tetragonal Ca$_{5}$Zn$_{3}$ (space group I4/mcm) was studied in DFT-r2SCAN, where its density equals 2.80 g/cm³, its energy above competing phases equals -2 meV/atom, its cohesive energy equals 2.05 eV/atom and its states at Fermi level equals 0.89 per eV per atom.
hexagonal LaPd$_{2}$In (space group P6$_{3}$/mmc) was studied in DFT-r2SCAN, where its energy of formation equals -0.85 eV/atom.
monoclinic CoPO$_{4}$ (space group Cc) was studied in r2SCAN+U, where its net moment equals 0.00 μB/atom.
Fe4Ni15Ge (space group P4/mmm) was studied in r2SCAN+DMFT at 600 K with a fixed double counting, where its resistivity's change with a tenth of the assumed scattering rate equals 18 % and its paramagnet's electronic thermal conductivity at 600 K by DMFT equals 16.5 W/(m K).
Within r2SCAN+rVV10, 1T-PtS$_{2}$ (space group P-3m1) is found to have a shear modulus of 35 GPa and a Young's modulus of 86 GPa.
Within AMSET without the carriers' screening of phonons (r2SCAN's bands fitted to HSE06's, with spin-orbit coupling), (C5H5NBr)(BF4) (space group C2/c) is found to have a share of polar phonons in the pure crystal's scattering of electrons at 600 K of 94 %, a ratio of the best axis's peak power factor with electrons at 600 K by AMSET to the worst axis's at that doping of 378.5, a peak power factor with electrons at 600 K by AMSET along the best axis of 1.9 μW/(cm K²), a conductivity with 10¹⁹ electrons per cm³ at 600 K by AMSET of 0.00 S/cm and a mobility with 10¹⁹ electrons per cm³ at 600 K by AMSET of 0.0 cm²/(V s).
orthorhombic MgSiN2 (space group Pna21) was studied in DFT-r2SCAN, where its lattice thermal conductivity along a at 300 K by the Boltzmann equation in r2SCAN equals 53.65 W/(m K), its lattice thermal conductivity along b at 300 K by the Boltzmann equation in r2SCAN equals 60.83 W/(m K), its lattice thermal conductivity along c at 300 K by the Boltzmann equation in r2SCAN equals 60.41 W/(m K), its free path beyond which half of the heat is carried at 300 K by the Boltzmann equation in r2SCAN equals 215.6 nm, its mean lattice thermal conductivity with one isotope of each element at 300 K by the Boltzmann equation in r2SCAN equals 61.00 W/(m K) and its share of the heat-carrying phonons' scattering that is by four-phonon collisions at 300 K by the Boltzmann equation in r2SCAN equals 2.1 %. When it is measured, the thermal conductivity is 23 W/(m K) (ceramic, 300 K).
Within DFT-HSE06, rhombohedral ordered CdSe$_{0.2}$S$_{0.8}$ (space group R3m) is found to have a calculated band gap of 1.71 eV.
Within G0W0 with spin-orbit coupling, tetragonal ordered In$_{0.5}$Al$_{0.5}$P (space group P-4m2) is found to have a calculated band gap of 2.40 eV. In the lab, In0.5Al0.5P (alloy, F-43m) shows a smallest direct gap of 2.61 eV (film, 6e+17 carriers per cm³, p-type cladding layer in laser structure, photoreflectance).
Within the bands' velocities (r2SCAN, with PBEsol's spin-orbit correction), monoclinic Ac$_{2}$Cu (space group C2/m) is found to have a plasma energy in r2SCAN, with any correction for spin-orbit coupling of 2.73 eV.
Within DFT-r2SCAN, orthorhombic Co$_{2}$N (space group Pnnm) is found to have an energy of formation of 0.19 eV/atom.
Within r2SCAN+rVV10 with the gap of HSE06, with independent particles, orthorhombic GdScO$_{3}$ is found to have a film's extinction coefficient k at 193 nm of 0.15 and a film's refractive index n at 193 nm of 2.80.
The (110) surface of PdAg2S (space group Cmcm) was studied in r2SCAN+rVV10, where its surface energy equals 0.84 J/m2.
monoclinic Cu$_{2}$CdGeTe$_{3}$S (space group Cm) was studied in DFT-r2SCAN, where its net moment equals 0.00 μB/atom.
tetragonal ZnSiBi$_{2}$ (space group I-42d) was studied in Boltzmann equation in r2SCAN+rVV10, where its share of the lattice thermal conductivity that is tunnelling between modes at 300 K by the Boltzmann equation in r2SCAN equals 0.92 % and its mean width of the phonons, as a share of their frequency, at 300 K by the Boltzmann equation in r2SCAN equals 0.62 %.
rhombohedral Bi$_{2}$MgTe$_{4}$ (space group R-3m) was studied in AMSET without the carriers' screening of phonons (r2SCAN's bands fitted to HSE06's, with spin-orbit coupling), where its mobility of electrons at 900 K by AMSET equals 32 cm²/(V s), its peak power factor with electrons at 900 K by AMSET equals 12.0 μW/(cm K²), its Seebeck coefficient with 10¹⁹ electrons per cm³ at 900 K by AMSET equals -166 μV/K, its peak figure of merit with electrons at 900 K for an assumed lattice equals 0.44, its mobility of electrons at 900 K by AMSET along the second-best axis equals 45 cm²/(V s) and its rate at which polar phonons scatter electrons in the pure crystal at 900 K equals 162.1 per ps.
Within DFT-r2SCAN, tetragonal FeCuAl (space group P4/nmm) is found to have a largest atomic moment of 2.48 μB, a magnetisation of 0.73 T, a size of the spin polarisation at Fermi level of 33 % and a lead of parallel spins over the best other order of 9 meV per magnetic atom.
monoclinic GeSiTe$_{3}$ (space group C2/m) was studied in GLLB-SC, where its calculated excess of the least direct gap over the band gap in GLLB-SC equals 0.00 eV.
tetragonal Li$_{3}$Sc$_{2}$ (space group I4/mmm) was studied in DFT-r2SCAN, where its shear modulus equals 15 GPa and its Young's modulus equals 39 GPa.
tetragonal ordered AgIn$_{0.5}$Al$_{0.5}$Se$_{2}$ (space group I-4) (temperature: 300) was studied in Boltzmann equation in r2SCAN, where its mean lattice thermal conductivity at 300 K by the Boltzmann equation in r2SCAN equals 0.66 W/(m K), its lattice thermal conductivity in its worst direction at 300 K by the Boltzmann equation in r2SCAN equals 0.59 W/(m K), its ratio of the best direction's lattice thermal conductivity to the worst's at 300 K by the Boltzmann equation in r2SCAN equals 1.19, its mean width of the phonons, as a share of their frequency, at 300 K by the Boltzmann equation in r2SCAN equals 5.27 % and its share of the lattice thermal conductivity that is tunnelling between modes at 300 K by the Boltzmann equation in r2SCAN equals 16.20 %.
Within DFT-r2SCAN, orthorhombic perovskite SrTcO$_{3}$ (space group Pnma) is found to have a shear modulus of 80 GPa and a Young's modulus of 210 GPa.
Within DFT-r2SCAN, orthorhombic Ti$_{4}$BeN$_{2}$ (space group Cmcm) is found to have an energy of formation of -1.28 eV/atom.
orthorhombic Mg$_{2}$ZnGa$_{3}$ (space group Cmcm) was studied in DFT-r2SCAN, where its net moment equals 0.00 μB/atom.
Ni2Ge3O8 (space group C2/m) was studied in Boltzmann equation in r2SCAN+U (remark: without scattering by spins), where its ratio of the best direction's lattice thermal conductivity to the worst's at 300 K by the Boltzmann equation in r2SCAN+U equals 1.68, its lattice thermal conductivity in its worst direction at 300 K by the Boltzmann equation in r2SCAN+U equals 13.66 W/(m K), its mean lattice thermal conductivity at 300 K by the Boltzmann equation in r2SCAN+U equals 18.55 W/(m K) and its mean lattice thermal conductivity in r2SCAN+U at 300 K in grains of 50 nm equals 7.3 W/(m K).